Calculated properties

Cu₂Ni (P-3m1, trigonal), neutral V(Ni), 27-atom supercell
functional: PBEsol+DMFT
largest lasting moment of a d shell in the paramagnet: 0.270 μB
largest instantaneous moment of a d shell: 1.008 μB

WNbGeSi₃ (P4mm, tetragonal)
functional: PBEsol+DMFT
largest lasting moment of a d shell in the paramagnet: 0.086 μB
largest instantaneous moment of a d shell: 1.716 μB

TiMnPd6 (P4/mmm)
functional: PBEsol+DMFT
largest lasting moment of a d shell in the paramagnet: 4.145 μB
largest instantaneous moment of a d shell: 4.219 μB

monoclinic lanthanum vanadate, Lu(La), substituted fraction x = 1/4
functional: PBEsol+DMFT
largest lasting moment of a d shell in the paramagnet: 0.042 μB
largest instantaneous moment of a d shell: 1.477 μB

Fe2NiAs (I4/mmm), P substituting for As, 1 in 9
functional: PBEsol+DMFT
largest lasting moment of a d shell in the paramagnet: 2.012 μB
largest instantaneous moment of a d shell: 2.433 μB

SnFe₃ (P6₃/mmc, hexagonal), Ga(Fe), substituted fraction x = 1/18
functional: PBEsol+DMFT
largest lasting moment of a d shell in the paramagnet: 1.766 μB
largest instantaneous moment of a d shell: 2.300 μB

Pt₃NbCa₂Ge₄ (P-4m2, tetragonal), neutral V(Ge) (site 1 of 3), 30-atom supercell
functional: PBEsol+DMFT
largest lasting moment of a d shell in the paramagnet: 0.164 μB
largest instantaneous moment of a d shell: 1.776 μB

HfScMn4Al8 (P4/mmm)
functional: PBEsol+DMFT
largest lasting moment of a d shell in the paramagnet: 1.689 μB
largest instantaneous moment of a d shell: 2.506 μB
mass enhancement of the quasiparticles: 3.048